Calculated properties

Q: What does r2SCAN give for Si on Y's site in cubic Y2O3 (Ia-3) (charge -1, C1 symmetry, local vibrational mode: the 3rd highest of 3) (remark: its lab check passed, but had no case like this)?
A: The harmonic frequency ω is 706 cm-1 and the harmonic frequency with the defect's ²⁸Si replaced by ³⁰Si is 701 cm-1.